Calculated properties

## RuO$_4$ on bare NiSi(010), Miller indices referred to the Pnma cell with b as the short axis, coverage 0.89 per nm², intact
r²SCAN+rVV10 results
remark: not checked against measurements; partly dissociated, with a bond stretched by over 18%; the thin slab distorts; the surface is metastable, as it has a lower form; at best metastable, as a reacted form is lower in r2SCAN+rVV10
adsorption energy (negative if bound): -7.81 eV

## MgO (Fm$\bar{3}$m), F–Na complex (F$_{\mathrm{O}}$–Na$_{\mathrm{Mg}}$), in its lowest form at each charge
r²SCAN results
remark: not checked against measurements
lowest principal value of the elastic dipole (positive if it expands the crystal) (charge 0): 4.0 eV
middle principal value of the elastic dipole (positive if it expands the crystal) (charge 0): 6.4 eV
highest principal value of the elastic dipole (positive if it expands the crystal) (charge 0): 6.4 eV

## GeCl$_3$ + HCl abstraction channel of the gas-phase H + GeCl$_4$ reaction
r²SCAN-D4//ωB97X-D3(BJ) results
remark: the same calculation in ωB97M-V missed its lab check on activation energies
activation enthalpy at 298 K (from separated reactants, doublet path): 9.0 kJ/mol

## hydrogenated amorphous silicon carbonitride (a-SiCN:H, 39 at.% H, Si$_{36}$N$_{22}$C$_{28}$H$_{54}$ cell), reaction Si-CH3 + CH3OH → Si-OCH3 + CH4 of one molecule with one Si-CH3 bond, at one 1.86 Å bond picked for a low transition state, with the attacked Si bonded to 2 N and 2 C, and the leaving C to 3 H and 1 Si at angles of 110°, 111° and 112° to the bond, in the product
r²SCAN+rVV10 results
remark: the glass is a bond-switching model
Bader charge of the attacked Si: 3.07 e
Bader charge of the molecule's O: -1.39 e

## orthorhombic (Pca2_1) Hf$_{0.5}$Zr$_{0.5}$O$_2$(001) ferroelectric capacitor with W(110) electrodes at zero bias, 8 cation planes thick, ordered alloy, bcc W strained to fit the film, abrupt single-domain model, polarization counted from cubic fluorite, with 1/2 H added for each outermost cation at its top interface, polarized away from the top interface, at the interface that the polarization points away from
r²SCAN+rVV10 results
remark: not checked against measurements
areal density of contacts from the film's Hf to the electrode's W: 13.9 per nm²
shortest length of contacts from the film's Hf to the electrode's W: 2.87 Å
mean length of contacts from the film's Hf to the electrode's W: 3.50 Å
areal density of contacts from the film's Zr to the electrode's W: 12.6 per nm²
shortest length of contacts from the film's Zr to the electrode's W: 3.04 Å
mean length of contacts from the film's Zr to the electrode's W: 3.40 Å

## α-cristobalite SiO2(101) with 4.9 single silanols per nm², reaction O-AlMeCl* + NH3 → O-AlCl(NH2)* + CH4 (co-reactant's ligand exchange; following O-H* + AlMe2Cl → O-AlMeCl* + CH4; the grafted Al is bonded to one O and one OH of the surface), 1.63 nm² cell
r²SCAN+rVV10 results
remark: not checked against measurements
adsorption energy before reaction (negative if bound): -1.26 eV
reaction energy (from the separated reactants to the separated products): -0.89 eV
reaction energy (from the separated reactants to the separated products, at the best site found): -1.11 eV
reaction energy (from the separated reactants to the adsorbed products, before desorption): -1.06 eV
desorption energy of the gaseous product: 0.17 eV

## amorphous In-Ga-Zn-O (In:Ga:Zn = 3:1:1), O atom (bonded to 3 In and 1 Zn at 1.97 to 2.51 Å), defect-free, quenched sample 1
LAK on r²SCAN geometries results
remark: such values missed their lab check; a learned potential made the glass; the sign means little, as η is near 1
quadrupole coupling C_Q of ¹⁷O: -2.22 MHz

## Ru(0001) with adsorbed cyclo-CCHCHCHCH
optB88-vdW//rev-vdW-DF2 results
remark: the same calculation in rev-vdW-DF2 missed its lab check
formation energy (against CH4(g) and H2(g)): 4.64 eV